Computed values

formula & space group & functional & remark & formation energy [eV per atom] \\
\hline
HfNbAsP & P$\bar{6}$m2 & HSE06 & doubtful: it includes the strain energy of another functional's geometry & -1.1 \\